Simulation summary

formula; space group; case; theory; result
PdCuIn₄; I422, #97; -; DFT (r2SCAN); N(E) within ~0.4 eV of EF 0.369 states/eV per atom
RuPt₂CuAl₈; P422, #89; neutral Ru antisite on the Pt site (next to 8 Al and 2 Cu), cell size N_atoms = 24; LAK; N(E) within ~0.4 eV of EF 0.378 states/eV per atom
ScCrO₄; I4₁/amd, #141; W atom occupying a Cr lattice site, 1-in-6 replacement; DFT (LDA); "N(E) within ~0.4 eV of EF 0.350 states/eV per atom; spin polarization ratio near the Fermi energy 84.93 %; net spin magnetisation per cell 5.911 Bohr magnetons; maximum local spin moment 1.180 Bohr magnetons"
Fe₃GaSi₂; P6/mmm, #191; -; DFT (LDA); "N(E) within ~0.4 eV of EF 0.675 states/eV per atom; spin polarization ratio near the Fermi energy -51.51 %; maximum local spin moment 1.351 Bohr magnetons; spin-orbit-induced magnetic anisotropy energy (positive for an easy axis) 0.129 meV atom⁻¹; Ku 1.636 MJ/m³; mL (most magnetic element) 0.055 Bohr magnetons"
NiSe; P-3m1, #164; neutral Ni monovacancy, cell size N_atoms = 36; hybrid DFT (HSE06); N(E) within ~0.4 eV of EF 0.591 states/eV per atom
Au₉Ga₂Bi; P6/mmm, #191; Cd atom occupying a Ga lattice site, 1-in-6 replacement; r²SCAN+D3(BJ)-ATM; N(E) within ~0.4 eV of EF 0.288 states/eV per atom
FePtPdCu; I-4m2, #119; Au atom occupying a Pt lattice site, 1-in-8 replacement; vdW-DF2; "N(E) within ~0.4 eV of EF 0.657 states/eV per atom; spin polarization ratio near the Fermi energy -54.65 %; net spin magnetisation per cell 29.43 Bohr magnetons; maximum local spin moment 3.024 Bohr magnetons"
TaIrSi; Pnma; -; DFT (LDA); N(E) within ~0.4 eV of EF 0.327 states/eV per atom
TiMoAlN; P-3m1, #164; neutral Ti antisite on the Mo site, cell size N_atoms = 32; hybrid DFT (HSE06); N(E) within ~0.4 eV of EF 0.398 states/eV per atom
Nb₃W₃Mo; Cm, #8; Cr atom occupying a W lattice site (site 1 of 3), 1-in-12 replacement; r²SCAN+rVV10; N(E) within ~0.4 eV of EF 0.607 states/eV per atom
Sc₈N₅; R-3m, #166; -; DFT (r2SCAN); N(E) within ~0.4 eV of EF 0.423 states/eV per atom
delta-Pd₂Al₃; P-3m1, #164; Pb atom occupying a Pd lattice site, 8.33% Pb-doped; DFT (PBEsol); N(E) within ~0.4 eV of EF 0.213 states/eV per atom
Ti₂MoAl₅; P4/mmm, #123; -; DFT (LDA); N(E) within ~0.4 eV of EF 0.749 states/eV per atom
La₃Ga₃Al; P-1, #2; neutral Al antisite on the La site (next to 2 Al, 6 Ga and 4 La), cell size N_atoms = 28; MS0; N(E) within ~0.4 eV of EF 0.569 states/eV per atom
LaPtAl; Pnma, #62; -; hybrid DFT (HSE06); N(E) within ~0.4 eV of EF 0.384 states/eV per atom
NbSe₂; P6₃/mmc, #194; Ca atom occupying a Nb lattice site (site 2 of 2), 1-in-12 replacement; hybrid DFT (HSE06); N(E) within ~0.4 eV of EF 0.459 states/eV per atom
Sc₃CAs; Cmcm, #63; La atom occupying a Sc lattice site (14-fold site), 16.7% La-doped; hybrid DFT (HSE06); N(E) within ~0.4 eV of EF 0.572 states/eV per atom
Sr₂AuZn₃; Fmmm, #69; neutral Sr monovacancy (next to 4 Au and 8 Zn), cell size N_atoms = 36; HISS; N(E) within ~0.4 eV of EF 0.519 states/eV per atom
Sc5GaTe4; I4/m; neutral Sc vacancy (next to 1 Ga and 5 Te), 30-atom cell; hybrid DFT (HSE06); N(E) within ~0.4 eV of EF 0.296 states/eV per atom
MgPtIn4; I4/mcm; -; HSEsol; N(E) within ~0.4 eV of EF 0.330 states/eV per atom
IrNi₂Pd₃; Amm2, #38; -; optB88-vdW; "N(E) within ~0.4 eV of EF 1.649 states/eV per atom; spin polarization ratio near the Fermi energy -35.05 %; maximum local spin moment 0.878 Bohr magnetons"
Zr₂TiAl₃; P6₃/mmc, #194; -; LDA (VWN); N(E) within ~0.4 eV of EF 0.971 states/eV per atom
Ca₂Pd₆Sb₃; P31m, #157; In atom occupying a Sb lattice site, 1-in-9 replacement; hybrid DFT (HSE06); N(E) within ~0.4 eV of EF 0.291 states/eV per atom
Ta7Nb5; Cmmm; Mo substituting for Nb (site 3 of 3), 1 in 10; r²SCAN+SOC; N(E) within ~0.4 eV of EF 1.286 states/eV per atom